At the r2SCAN+rVV10 level, layered hexagonal Zn₀.₆₇Mg₀.₃₃O doped with 8.33 cat% Ca, held flat (σ = 0, single SQS configuration, Zn₂₈Mg₁₆Ca₄O₄₈) (remark: not checked against measurements) shows a lattice constant a of 3.485 Å and a lattice constant c of 4.366 Å.

According to PBEsol, layered hexagonal ZnO doped with 8.33 cat% Co, held flat (σ = 0, single SQS configuration, Zn₄₄Co₄O₄₈) (remark: not checked against measurements) has a lattice constant a of 3.409 Å and a lattice constant c of 4.475 Å.

At the PBEsol level, wurtzite-type ZnS with cadmium substituted on 16.7% of the cation sites (σ = 0, single SQS configuration, Zn₄₀Cd₈S₄₈) (remark: not checked against measurements) shows a lattice constant a of 3.837 Å and a lattice constant c of 6.289 Å.

According to r2SCAN+rVV10, N-doped Pca2₁ HfO₂ with N substituting on 3.12% of the anion sublattice and compensating O vacancies on 1.56% of O sites (0% biaxially strained (001) film, modeled with a cell of Hf₃₂O₆₁N₂) (remark: not checked against measurements) has a lattice constant a of 5.227 Å, a lattice constant b of 5.020 Å and a lattice constant c of 5.063 Å.

According to r2SCAN+rVV10, GaN, layered hexagonal, buckling suppressed by constraint, cation-site dopants Ca (8.33%) and Nb (4.17%) (σ = 0, single SQS configuration, Ga₄₂Ca₄Nb₂N₄₈) (remark: not checked against measurements) has a lattice constant a of 3.375 Å and a lattice constant c of 4.680 Å.

At the LDA level, a (110) superlattice of perovskite SrTiO3 and SrSnO3 (1 and 1 cation planes in turn, stress-free, space group P21, pseudocubic axes a ≤ b) (remark: not checked against measurements) shows a lattice constant a of 3.926 Å, a lattice constant b of 3.929 Å, a lattice constant c of 3.954 Å, a volume per formula unit of 60.99 Å³, a mean bond angle at the anions that join octahedra of 161.7 degrees and a largest deviation of a cell angle from 90° of 0.2 degrees.

According to RPBE, LiRh₃ (Imm2) has a lattice constant a of 2.6949 Å, a lattice constant b of 8.7137 Å and a lattice constant c of 4.7216 Å.

At the LDA level, Sc-substituted Zn₀.₆₇Mg₀.₃₃O in the rocksalt structure (cation-site occupancy: 8.33% Sc, 4.17% compensating vacancies) (σ = 0, single SQS configuration, Zn₂₆Mg₁₆Sc₄O₄₈) (remark: not checked against measurements) shows a lattice constant a of 4.209 Å.